Simulation summary

Within HSE06 on r2SCAN geometries, an In atom (bonded to 6 O at 2.04 to 2.39 Å) in In-Ga-O in the amorphous phase (In:Ga at. ratio 1:1) (defect-free, melt-quenched sample 7) (remark: such values missed their lab check, which had only other elements; a learned potential made the glass) is found to have a ¹¹⁵In quadrupolar coupling constant C_Q of 272 MHz.

The C–Ge complex (C_O–Ge_Al) in corundum (aluminium oxide) (charge 0, spin 1/2, about C1 symmetry, nucleus: O with 4 Al at 1.86 to 1.99 Å, 2.74 Å from the atom with the most spin, mean of 2 alike) was studied in HSE, where its p contribution to the site's PAW-sphere spin magnetisation equals 0.028 electrons.

Within r2SCAN with half a core hole, an O atom (neighbours Ga at 1.98 Å (which has 6 O), In at 2.12 Å (5 O), In at 2.12 Å (5 O), Ga at 2.34 Å (5 O)) in amorphous In-Ga oxide (In:Ga = 1:2) (defect-free, quenched sample 2, 1 eV broadening, energy scale calibrated to ZnO's measured peak) (remark: not checked against measurements; a learned potential made the glass) is found to have a σ_peak (O K-edge absorption, 1st of 4 peaks) of 0.76 Mb, an O K-edge XAS intensity at the top of peak 2 of 4 (as a cross section) of 0.87 Mb, a photoabsorption cross-section σ at the 3rd of 4 O K-edge peaks of 0.66 Mb and an O K-edge XAS peak cross-section (peak 4 of 4) of 1.01 Mb.

Within ωB97X-D3(BJ), gaseous CrCp(OH) (name: (cyclopentadienyl)(hydroxo)chromium) is found to have a Hirshfeld charge on Cr of 0.48 e, a sum of Hirshfeld atomic charges over the C5H5 ligand of -0.16 e, a Hirshfeld charge of the hydroxo ligand of -0.32 e, a Cr Hirshfeld spin population of 3.75, a sum of Hirshfeld atomic spin populations over the Cp ligand of 0.18 and a spin population (Hirshfeld) of the hydroxido ligand of 0.06.

The B–Sc complex (B_Al–Sc_Al) in 2H-aluminium nitride (charge -1, spin 1/2, about C1 symmetry, nucleus: N with 4 Al at 1.89 to 1.94 Å and 1 Sc at 2.86 Å, 2.86 Å from the atom with the most spin) was studied in DD-PBE0 on HSE06 geometries, where its ¹⁴N Fermi contact hyperfine constant equals 22.8 MHz, its nitrogen-14 anisotropic hyperfine parameter (A∥ − a)/2 equals 1.08 MHz, its quadrupolar coupling constant C_Q for nitrogen-14 equals 0.56 MHz and its Voronoi spin population of the atom equals 0.042 electrons.

Within r2SCAN-D4//ωB97X-D3(BJ), the protonolysis reaction TaClI₄(g) + HCl(g) → TaCl₂I₃(g) + HI(g) (remark: the same calculation in ωB97M-V missed its lab check on transition metals' reaction enthalpies) is found to have an enthalpy change of the reaction at 298 K of -22.3 kJ/mol.

Within harmonic transition-state theory on optB88-vdW//rev-vdW-DF2, the reaction TiCp2* → Ti(cyclo[CCHCHCHCH])(Cp)* + H* on Si-terminated C49-TiSi2(021) (axes a < c < b) (remark: the same calculation in rev-vdW-DF2 missed its lab check on barriers; the surface itself rearranges) is found to have a log10 of the forward rate constant in s⁻¹ at 200 °C of 11.1, a log10 of the forward rate constant in s⁻¹ at 300 °C of 11.4, a log10 of the forward rate constant in s⁻¹ at 400 °C of 11.7 and a 300 °C reverse rate constant per site at unit coverages, log10(k/s⁻¹) of 1.6.

Cleavage fracture on a (0001) plane decorated with Au_Co substitutional defects in hexagonal cobalt metal (Co) in P6₃/mmc (4.78 Au atoms/nm² (1 per 4 primitive surface cells), charge-neutral supercell, cleaved between atomic layers 1.98 Å apart) was studied in r2SCAN+rVV10 on rescaled PBEsol geometries (remark: not checked against measurements), where its change in rigid work of separation per Au atom relative to the pure crystal equals -0.88 eV, its ideal cleavage strength (rigid separation, estimated at the opening where the PBEsol stress peaks) equals 31.6 GPa and its relative change in peak traction with respect to the pure crystal, estimated at the PBEsol peak opening equals -14.3 %.

a single B atom inserted into amorphous Ti₆₀Ni₄₀ (averaged over structural models, ZPE neglected) was studied in RPBE on rescaled r2SCAN geometries (remark: not checked against measurements; a site's energy may be too low, if the glass itself settled; a most stable site has a host atom moved to another place, and a lower one may have been missed; a learned potential made the glass), where its ΔE_sol per atom at the most stable site, referenced to α-B (rhombohedral) equals -1.24 eV.

Within GGA-PBEsol, the band of the O-C stretch of CH3 bonded to O (mixed with the Si-O stretch of O bonded to C and Si; 2 modes per cell) at the reacting site after the step Si-H* + SiPh(OMe)3 → Si-SiPh(OMe)2* + MeOH on Si(100)-(2×1), with one H on each dimer atom (1.2 nm² cell) (remark: the product may have lower forms) is found to have an intensity-weighted band center in the harmonic approximation of 1085 cm^-1.

Within PBE0-D3(BJ) on r2SCAN+rVV10 geometries, one NO molecule in amorphous As2Se3 (remark: not checked against measurements; a learned potential made the glass; the search can miss sites where the gas takes an electron or reacts; in some cells a lower path may be missing, or what the saddle joins is unconfirmed, or the gas is partly an ion, which semilocal DFT favours, or the gas only turns or shifts at the saddle, or the barrier is only a lower bound for its path) is found to have an activation energy for permeation, from the gas phase to the top of the easiest path through the glass (median of 5 cells) of 0.61 eV and a median of E_TS − E_min for diffusion over 5 cells (TS: highest point of the easiest path through the glass, min: lowest-energy site) of 0.77 eV.

magnesium-doped tetragonal HfO₂ (P42/nmc), 3.12% of cation sites, with O vacancies on 1.56% (compensating) plus 1.56% (uncompensated) of O sites (cell and ions relaxed to zero stress, single Hf₃₁MgO₆₂ SQS cell) was studied in r2SCAN+rVV10 (remark: not checked against measurements; the tetragonal cell is distorted, and is tetragonal only on average; the cell is held, and may deform if free), where its orientationally averaged ε_∞ equals 4.86.